Crystal  Space group  System  Functional  Total iron spin population [electrons]  Total oxygen spin population [electrons]  Total yttrium spin population [electrons]
cubic Y2O3  Ia-3  Fe on Y's site, charge 0, spin 5/2, on the Y site with 6 O at a mean 2.28 Å, about S6 symmetry  r2SCAN on HSE06 geometries  4.21  0.75  0.04